r2SCAN+rVV10 predicts that the reaction O-Ru(C5H5)* + O3 → O-Ru(C5H5O3)* (oxidant's insertion; following O-H* + RuCp2 → O-Ru(C5H5)* + CpH; the grafted Ru is bonded to one O and one OH of the surface) on alpha-cristobalite SiO₂ (101) surface, single silanol coverage 4.9 /nm² (cell cross-section 1.63 nm² parallel to the surface) (remark: not checked against measurements; a barrierless path may exist; a spin crossing wasn't calculated; its electronic state is in doubt; one determinant describes ozone poorly; the surface has already gained unpaired spins) has a ΔE‡ (from the adsorbed state) of 0.77 eV.
RPBE//r2SCAN+rVV10 predicts that the etch step F2(g) → F (on the site's neighbour Si) + F (on the site's own Si), with the surface's Si-Si parted (the first reaction of F2 near the Si-Si back bond of (*Si)(*SiH)SiF2; once the site has reacted with 1 HF) on H-terminated Si(110) (one H per surface Si atom) (computational cell spanning 1.25 nm² in the surface plane) (remark: r2SCAN+rVV10 missed its lab check on barriers; another bond may react more easily; the saddle may be that of another motion) has a barrier height ΔE‡ above the adsorbed pre-reaction complex of 0.01 eV, a relative TS energy (separated reactants = 0) of 0.06 eV, a reverse barrier of 6.41 eV and an overall barrier height (largest energy of any state relative to any preceding state) of 0.06 eV.